With ωB97X-D3(BJ), we obtain for the gas-phase oxidative addition Pt(CH3)2(cod) + CH4 → PtH(CH3)3(cod) (cod: 1,5-cyclooctadiene) (remark: the path may end in a higher isomer of the product) a separation in the product of the carbon and hydrogen atoms whose bond was cleaved of 3.74 Å, a Mayer bond order (MBO) of the cleaved C–H bond in the product of 0.12, a r(Pt–C) for the bond formed in the product of 2.16 Å, a Mayer bond order (MBO) of the newly formed Pt–C bond in the product of 0.81, a r(Pt–H) for the bond formed in the product of 1.61 Å and a Mayer bond order (MBO) of the newly formed Pt–H bond in the product of 0.74.
With transition-state theory on rev-vdW-DF2//r2SCAN+rVV10, we obtain for the reaction O-H* + Mo(cht)(CO)3 → O-Mo(CO)3(cht·H)* (Mo(cht)(CO)3 = tricarbonyl(cycloheptatriene)molybdenum) at a full inhibitor layer of acetic acid (bound by AcOH + OH* → C2H3O2* + H2O; 3.4 per nm²), less one molecule per cell, on a-SiO$_2$ slab with 4.1 surface OH per nm² (1.45 nm² supercell, gas pressure 10 Pa) (remark: not checked against measurements; one patch of a glass that a learned potential made; the slab has a lower form; with estimated vibrations) a k$_B$ T² d ln k/dT for the reaction from the adsorbed state at 250 °C of 1.06 eV, a log10(k/s⁻¹) from the adsorbed state at 250 °C of 1.3, a decadic logarithm of the reverse reaction rate constant, k in s⁻¹, at 250 °C of 5.5 and a log10 of the gross forward rate per site in s⁻¹ at 250 °C, not corrected for the reverse reaction of -6.9.
Calculations on gaseous CoF2(NH2) (name: amidodifluorocobalt) with PBE0-D3(BJ)//ωB97X-D3(BJ) (remark: not checked against measurements; a structure keeps a stray imaginary mode; not a one-electron transition, so may not be a spectrum's first strong band) yield a vertical detachment energy (VDE) of the anion of 3.17 eV.
Calculations on Hf$_{0.5}$Zr$_{0.5}$O$_2$ (polar orthorhombic Pca2₁) doped with Sc on 6.25% of the cation sublattice and charge-balanced by vacancies on 1.56% of O sites (film orientation (001), biaxial strain -3%, one Hf$_{15}$Zr$_{15}$Sc$_2$O$_{63}$ SQS, switching path: uniform, polar ↔ spacer layer swap) with r2SCAN+rVV10 yield a cell volume per cation at the saddle point of 32.11 Å3 and a calculated band gap E$_g$ (at the transition state) of 4.2 eV.